Calculated properties

At the transition-state theory with Eckart tunneling on ωB97M-V//ωB97X-D3(BJ) level, the gas-phase silylation Ti(CH3)Cl3 + Si2H6 → Ti(SiH3)Cl3 + SiH3CH3 (remark: not checked against measurements; a lower saddle may exist) shows a log10 of the rate constant in cm³ molecule⁻¹ s⁻¹ (100 °C, high-pressure limit) of -37.5, a log10 of the rate constant in cm³ molecule⁻¹ s⁻¹ (200 °C, high-pressure limit) of -32.8, a log10 of the rate constant in cm³ molecule⁻¹ s⁻¹ (300 °C, high-pressure limit) of -29.8 and a log10 of the rate constant in cm³ molecule⁻¹ s⁻¹ (400 °C, high-pressure limit) of -27.6.
According to transition-state theory with Eckart tunneling on ωB97M-V//ωB97X-D3(BJ), the gas-phase ligand exchange Cu(acac)2 + AlH(CH3)2 → CuH(acac) + Al(acac)(CH3)2 (acac: acetylacetonate) (remark: not checked against measurements; in ωB97M-V at 300 °C it's limited by collisions, so only an upper bound; overstated, as the saddle lies below the reactants) has a log10 of the rate constant in cm³ molecule⁻¹ s⁻¹ (100 °C, high-pressure limit) of -9.5, a log10 of the rate constant in cm³ molecule⁻¹ s⁻¹ (200 °C, high-pressure limit) of -9.4, a log10 of the rate constant in cm³ molecule⁻¹ s⁻¹ (300 °C, high-pressure limit) of -9.4 and a log10 of the rate constant in cm³ molecule⁻¹ s⁻¹ (400 °C, high-pressure limit) of -9.4.
According to transition-state theory with Eckart tunneling on PBE0-D3(BJ)//ωB97X-D3(BJ), the gas-phase reaction HfCl4 + cyclo[NHSiH2NHSiH2] → Hf(cyclo[NSiH2NHSiH2])Cl3 + HCl (second reactant: a molecular model of a silazane ring of two Si; surface modeled: silicon nitride) (remark: not checked against measurements; a structure keeps a stray imaginary mode) has a log10 of the rate constant in cm³ molecule⁻¹ s⁻¹ (100 °C, high-pressure limit) of -20.0, a log10 of the rate constant in cm³ molecule⁻¹ s⁻¹ (200 °C, high-pressure limit) of -18.8, a log10 of the rate constant in cm³ molecule⁻¹ s⁻¹ (300 °C, high-pressure limit) of -18.1 and a log10 of the rate constant in cm³ molecule⁻¹ s⁻¹ (400 °C, high-pressure limit) of -17.5.
According to transition-state theory with Eckart tunneling on PW6B95-D3(BJ)//ωB97X-D3(BJ), the gas-phase reaction Mo(cyclo[CH2CHCHCHCHCHCH])(CO)2 + Si(OH)(NH2)3 → MoH(cyclo[CH2CHCHCHCHCHCH])(OSi(NH2)3)(CO)2 (second reactant: a molecular model of a silanol on nitride; surface modeled: silicon nitride) (remark: not checked against measurements) has a log10 of the rate constant in cm³ molecule⁻¹ s⁻¹ (100 °C, high-pressure limit) of -17.7, a log10 of the rate constant in cm³ molecule⁻¹ s⁻¹ (200 °C, high-pressure limit) of -17.5, a log10 of the rate constant in cm³ molecule⁻¹ s⁻¹ (300 °C, high-pressure limit) of -17.3 and a log10 of the rate constant in cm³ molecule⁻¹ s⁻¹ (400 °C, high-pressure limit) of -17.2.
According to transition-state theory with Eckart tunneling on PW6B95-D3(BJ)//ωB97X-D3(BJ), the gas-phase addition MoO2(acac)2 + NH3 → MoO(acac)2(NH2)(OH) (acac: acetylacetonate) (remark: not checked against measurements; may be far slower at low pressure) has a log10 of the rate constant in cm³ molecule⁻¹ s⁻¹ (100 °C, high-pressure limit) of -33.1, a log10 of the rate constant in cm³ molecule⁻¹ s⁻¹ (200 °C, high-pressure limit) of -29.2, a log10 of the rate constant in cm³ molecule⁻¹ s⁻¹ (300 °C, high-pressure limit) of -26.6 and a log10 of the rate constant in cm³ molecule⁻¹ s⁻¹ (400 °C, high-pressure limit) of -24.7.
According to transition-state theory with Eckart tunneling on PBE0-D3(BJ)//ωB97X-D3(BJ), the gas-phase oxidative addition RhCp + CH3OH → RhH(CH3O)Cp (remark: the same calculation in ωB97M-V missed its lab check on rates; needs a change of spin, so may be far slower; may be far slower at low pressure) has a log10 of the rate constant in cm³ molecule⁻¹ s⁻¹ (100 °C, singlet path, high-pressure limit) of -15.5, a log10 of the rate constant in cm³ molecule⁻¹ s⁻¹ (200 °C, singlet path, high-pressure limit) of -15.3, a log10 of the rate constant in cm³ molecule⁻¹ s⁻¹ (300 °C, singlet path, high-pressure limit) of -15.2 and a log10 of the rate constant in cm³ molecule⁻¹ s⁻¹ (400 °C, singlet path, high-pressure limit) of -15.1.
At the transition-state theory with Eckart tunneling on r²SCAN-D4//ωB97X-D3(BJ) level, the gas-phase addition MoO2I2 + HCl → MoO(OH)ClI2 (remark: not checked against measurements; part of the path wasn't followed, so the barrier may be higher; may be far slower at low pressure) shows a log10 of the rate constant in cm³ molecule⁻¹ s⁻¹ (100 °C, high-pressure limit) of -19.4, a log10 of the rate constant in cm³ molecule⁻¹ s⁻¹ (200 °C, high-pressure limit) of -18.1, a log10 of the rate constant in cm³ molecule⁻¹ s⁻¹ (300 °C, high-pressure limit) of -17.3 and a log10 of the rate constant in cm³ molecule⁻¹ s⁻¹ (400 °C, high-pressure limit) of -16.7.
At the transition-state theory with Eckart tunneling on ωB97M-V//ωB97X-D3(BJ) level, the silyl-transfer reaction SiH(CH3)3 + SiH4 → CH3Si(CH3)2SiH3 + H2 in the gas phase (remark: not checked against measurements) shows a log10 of the rate constant in cm³ molecule⁻¹ s⁻¹ (100 °C, high-pressure limit) of -55.6, a log10 of the rate constant in cm³ molecule⁻¹ s⁻¹ (200 °C, high-pressure limit) of -46.5, a log10 of the rate constant in cm³ molecule⁻¹ s⁻¹ (300 °C, high-pressure limit) of -40.5 and a log10 of the rate constant in cm³ molecule⁻¹ s⁻¹ (400 °C, high-pressure limit) of -36.3.
At the transition-state theory with Eckart tunneling on PW6B95-D3(BJ)//ωB97X-D3(BJ) (ωB97X-V for some structures) level, the gas-phase reaction Ru(C6H6) + C6H5OH → RuH(OC6H5)(C6H6) (second reactant: a molecular model of a phenolic hydroxyl; surface modeled: an oxidised carbon mask, or a resist) (remark: not checked against measurements; another of the model's groups binds in the highest saddle, which may lie too low; needs a change of spin, so may be far slower; overstated, as the saddle lies below the reactants) shows a log10 of the rate constant in cm³ molecule⁻¹ s⁻¹ (100 °C, singlet path, high-pressure limit) of -9.8, a log10 of the rate constant in cm³ molecule⁻¹ s⁻¹ (200 °C, singlet path, high-pressure limit) of -10.9, a log10 of the rate constant in cm³ molecule⁻¹ s⁻¹ (300 °C, singlet path, high-pressure limit) of -11.7 and a log10 of the rate constant in cm³ molecule⁻¹ s⁻¹ (400 °C, singlet path, high-pressure limit) of -12.3.
At the transition-state theory with Eckart tunneling on ωB97M-V//ωB97X-D3(BJ) (ωB97X-V for some structures) level, the oxidative addition reaction Mo(CO)5 + Si2H6 → Mo(SiH3)2(CO)5 in the gas phase (remark: this method missed its lab check on rates; overstated, as the saddle lies below the reactants; may be far slower at low pressure) shows a log10 of the rate constant in cm³ molecule⁻¹ s⁻¹ (100 °C, high-pressure limit) of -12.4, a log10 of the rate constant in cm³ molecule⁻¹ s⁻¹ (200 °C, high-pressure limit) of -12.8, a log10 of the rate constant in cm³ molecule⁻¹ s⁻¹ (300 °C, high-pressure limit) of -13.0 and a log10 of the rate constant in cm³ molecule⁻¹ s⁻¹ (400 °C, high-pressure limit) of -13.1.
According to transition-state theory with Eckart tunneling on PBE0-D3(BJ)//ωB97X-D3(BJ), the gas-phase protolysis MoO2F2 + N2H4 → MoO2(NH2NH)F + HF (remark: the same calculation in ωB97M-V missed its lab check on rates) has a log10 of the rate constant in cm³ molecule⁻¹ s⁻¹ (100 °C, high-pressure limit) of -15.6, a log10 of the rate constant in cm³ molecule⁻¹ s⁻¹ (200 °C, high-pressure limit) of -15.4, a log10 of the rate constant in cm³ molecule⁻¹ s⁻¹ (300 °C, high-pressure limit) of -15.2 and a log10 of the rate constant in cm³ molecule⁻¹ s⁻¹ (400 °C, high-pressure limit) of -15.0.
According to transition-state theory with Eckart tunneling on PW6B95-D3(BJ)//ωB97X-D3(BJ), the ligand redistribution Ti(CH3)Cl3(g) + AlH3(g) → TiHCl3(g) + AlH2(CH3)(g) (remark: not checked against measurements; a lower saddle may exist; overstated, as the saddle lies below the reactants) has a log10 of the rate constant in cm³ molecule⁻¹ s⁻¹ (100 °C, high-pressure limit) of -13.0, a log10 of the rate constant in cm³ molecule⁻¹ s⁻¹ (200 °C, high-pressure limit) of -13.1, a log10 of the rate constant in cm³ molecule⁻¹ s⁻¹ (300 °C, high-pressure limit) of -13.1 and a log10 of the rate constant in cm³ molecule⁻¹ s⁻¹ (400 °C, high-pressure limit) of -13.2.
According to transition-state theory with Eckart tunneling on PBE0-D3(BJ)//ωB97X-D3(BJ), the gas-phase protolysis WH2Cp2 + N2H4 → WH(NH2NH)Cp2 + H2 (remark: the same calculation in ωB97M-V missed its lab check on rates) has a log10 of the rate constant in cm³ molecule⁻¹ s⁻¹ (100 °C, high-pressure limit) of -49.0, a log10 of the rate constant in cm³ molecule⁻¹ s⁻¹ (200 °C, high-pressure limit) of -41.6, a log10 of the rate constant in cm³ molecule⁻¹ s⁻¹ (300 °C, high-pressure limit) of -36.8 and a log10 of the rate constant in cm³ molecule⁻¹ s⁻¹ (400 °C, high-pressure limit) of -33.3.
According to transition-state theory with Eckart tunneling on ωB97M-V//ωB97X-D3(BJ), the gas-phase oxidative addition Rh(CH2CHCH2)(CO)2 + SiH2Cl2 → RhH(CH2CHCH2)(SiHCl2)(CO)2 (remark: this method missed its lab check on rates; part of the path wasn't followed, so the barrier may be higher; a lower saddle may exist; overstated, as the saddle lies below the reactants; may be far slower at low pressure) has a log10 of the rate constant in cm³ molecule⁻¹ s⁻¹ (100 °C, high-pressure limit) of -16.1, a log10 of the rate constant in cm³ molecule⁻¹ s⁻¹ (200 °C, high-pressure limit) of -16.0, a log10 of the rate constant in cm³ molecule⁻¹ s⁻¹ (300 °C, high-pressure limit) of -15.9 and a log10 of the rate constant in cm³ molecule⁻¹ s⁻¹ (400 °C, high-pressure limit) of -15.8.
At the transition-state theory with Eckart tunneling on r²SCAN-D4//ωB97X-D3(BJ) level, the gas-phase silylation MoO2I2 + SiH4 → MoO2(SiH3)I + HI (remark: not checked against measurements) shows a log10 of the rate constant in cm³ molecule⁻¹ s⁻¹ (100 °C, high-pressure limit) of -34.5, a log10 of the rate constant in cm³ molecule⁻¹ s⁻¹ (200 °C, high-pressure limit) of -29.9, a log10 of the rate constant in cm³ molecule⁻¹ s⁻¹ (300 °C, high-pressure limit) of -26.8 and a log10 of the rate constant in cm³ molecule⁻¹ s⁻¹ (400 °C, high-pressure limit) of -24.6.
At the transition-state theory with Eckart tunneling on r²SCAN-D4//ωB97X-D3(BJ) level, the formation of [Ir(SiH3)2(acac)(CO)2] by gas-phase oxidative addition of Si2H6 to [Ir(acac)(CO)2] (acac: acetylacetonate) (remark: the same calculation in ωB97M-V missed its lab check on rates; may be far slower at low pressure) shows a log10 of the rate constant in cm³ molecule⁻¹ s⁻¹ (100 °C, high-pressure limit) of -25.1, a log10 of the rate constant in cm³ molecule⁻¹ s⁻¹ (200 °C, high-pressure limit) of -22.9, a log10 of the rate constant in cm³ molecule⁻¹ s⁻¹ (300 °C, high-pressure limit) of -21.4 and a log10 of the rate constant in cm³ molecule⁻¹ s⁻¹ (400 °C, high-pressure limit) of -20.4.